Q: What does r²SCAN+rVV10 give for tetrakis(dimethylamido)hafnium adsorbed on a full inhibitor layer of methoxytrimethylsilane (bound by SiMe3(OMe) + H* → SiC3H9* + CH4O; 2.5 per nm²), less one molecule per cell, on a-HfO₂ with a surface OH coverage of 6.7 per nm² (1.19 nm² surface unit cell) (remark: not checked against measurements; one patch of a glass that a learned potential made)?
A: The molecular adsorption energy (negative if bound) is -1.01 eV.

Task: estimate the rev-vdW-DF2//r²SCAN+rVV10 result for (cyclopentadienyl)trimethoxohafnium adsorbed on methylated amorphous SiO₂ with 2.8 Si-CH₃/nm² and 1.4 OH/nm² (model of SiOCH) (1.45 nm² surface unit cell) (remark: not checked against measurements; one patch of a glass that a learned potential made; the slab may have a lower form).
Answer: molecular adsorption energy (negative if bound) -0.92 eV